DFT results

| Crystal | Case | Method | Remark | Result |
|---|---|---|---|---|
| RuCl4 adsorbed on Al/Ru-terminated RuAl(110) | - | rev-vdW-DF2 | - | adsorption zero-point energy difference, adsorbed minus free state 0.05 eV; q_Bader(ads) -1.50 e; adsorption-induced work function change at a coverage of one adsorbate per 1.01 nm² 0.40 eV; highest harmonic vibrational frequency of the adsorbate 301 1/cm |
| amorphous In-Ga-Zn oxide (In:Ga:Zn = 1:3:6) | Zn atom (bonded to 4 O at 1.96 to 2.02 Å), defect-free, quenched sample 8 | LAK on r2SCAN geometries | such values missed their lab check; a learned potential made the glass | ⁶⁷Zn quadrupole coupling constant (C_Q) 33.9 MHz |
| hydroxylated h-La2O3(0001) (10.0 OH nm⁻²) | band of the O-H stretch of OH bonded to three La (the higher in wavenumber of 2 such; 3 modes per cell) at the reacting site before the step O-H* + MoO2Cl2 → O-MoO2Cl* + HCl, 1.2 nm² cell | DFT (PBEsol) | one of several forms of this termination | bond length averaged over the stretching bonds 0.971 Å |
| the reaction SiCl(CH3)3* → SiCl(CH3)2* + CH3* on Ni(111) | - | r2SCAN+rVV10//rev-vdW-DF2 | not checked against measurements | ΔE_r (each adsorbed species calculated separately) -0.65 eV |
| an extra Co atom in amorphous LaAlO3 | charge 0, mean over cells' lowest sites | r2SCAN+rVV10 on r2SCAN geometries | not checked against measurements; a learned potential made the glass | insertion energy relative to bulk Co 2.28 eV; solution energy with a gas-phase Co atom as reference -2.62 eV |
| single Mo adatom at a close-packed step on vicinal V(110) | - | transition-state theory on PBEsol | the same calculation in r2SCAN+rVV10 missed its lab check on barriers; the adatom is metastable, as it's lower once it enters or rearranges the surface | step-down hop rate per path at 25 °C 1.1e-13 s⁻¹; step-down hop rate per path at 100 °C 1.4e-08 s⁻¹; step-down hop rate per path at 250 °C 0.0086 s⁻¹; step-down hop rate per path at 400 °C 14 s⁻¹ |
| polar orthorhombic (Pca21) HfO2 with Al on 12.5% of the cation sites and Mo on 6.25% of the cation sites | stress-free, one quasi-random Hf26Al4Mo2O64 cell | DFT (PBEsol) | not checked against measurements; uncertain, as one strain is very soft | Hill bulk modulus, B_H 156 GPa; G_VRH 80 GPa |
| ligand-exchange pathway from TaHI4 + AlH3 to TaH2I3 + AlH2I in the gas phase | - | transition-state theory with Eckart tunneling on r2SCAN-D4//ωB97X-D3(BJ) | not checked against measurements; in ωB97M-V at 300 °C it's limited by collisions, so only an upper bound; overstated, as the saddle lies below the reactants | log₁₀ of the rate coefficient in cm³ molecule⁻¹ s⁻¹ at 100 °C in the high-pressure limit -9.4; log₁₀ of the rate coefficient in cm³ molecule⁻¹ s⁻¹ at 200 °C in the high-pressure limit -9.3; log₁₀ of the rate coefficient in cm³ molecule⁻¹ s⁻¹ at 300 °C in the high-pressure limit -9.3; log₁₀ of the rate coefficient in cm³ molecule⁻¹ s⁻¹ at 400 °C in the high-pressure limit -9.3 |